PBE0@PBE run on alpha-lithium aluminium oxide (11-20) in R-3m, thickness t = 7.0 Å finished: ionization potential = 7.34 eV
MACE-MPA-0 (machine-learned potential) run on CoPdNi in P3m1 (remark: without LO-TO splitting) finished: highest zone-center phonon = 253 cm-1
rVV10 run on hexagonal MoSSe in P-6m2, S_Mo⁰ defect (next to 6 Se), 24-atom cell, μi = μi(pure element) finished: formation energy = 4.71 eV
LDA run on monoclinic ScInSi2O7 in C2 finished: volume = 11.5 Å³/atom
PBEsol run on hexagonal LiZn3 (0001) in P6_3/mmc, thickness t = 6.4 Å finished: surface energy = 0.98 J/m2
LDA run on Hf3ZrSn4Te16, 2D sheet finished: formation energy = -0.35 eV/atom
HSE06@PBE run on vacancy-ordered double perovskite rubidium hexachlorotellurate(IV), (111) surface plane, thickness t = 6.1 Å finished: ionization potential = 6.62 eV
PBEsol run on rhombohedral Al2AsSb in R3m, Sn_Al defect (next to 3 As and 1 Sb), site fraction 1/16 finished: substitution energy = 1.10 eV
PBEsol run on In2Al3P4As in R3m finished: volume = 22.8 Å³/atom
optB86b-vdW run on Sr2ZrSnO6 in C2/m finished: hole mass (harmonic mean over directions) = 2.148 m_e
HSE06 run on tetradymite-type Sb2SeTe2, 2D sheet, 1 ML finished: electron affinity = 4.11 eV
r2SCAN run on tetragonal hafnium(IV) oxide (HfO2) in P4_2/nmc, (100) surface plane, thickness t = 3.5 Å finished: theoretical band gap = 4.48 eV [expt.: bulk HfO2 (phase not stated): band gap = 5.5 eV]
optB86b-vdW run on orthorhombic ZrTiSi2 in Pmc2_1 finished: density of states within about 0.4 eV of the Fermi level = 0.371 states/eV per atom
LDA run on wurtzite MgO in P63mc, (10-10) surface, 14.3 Å film finished: ionization potential = 5.74 eV [expt.: MgO (Fm-3m): ionisation energy = 9.1 eV (UPS)]
LDA run on alpha-cristobalite silicon(IV) oxide (001) in P4_12_12, thickness t = 7.1 Å finished: electron affinity = 4.93 eV [expt.: SiO2 (amorphous): electron affinity = 0.9 eV (298 K)]
PBE run on hexagonal TaWN2 (11-20) in P-6m2, thickness t = 4.4 Å finished: theoretical band gap = 0.00 eV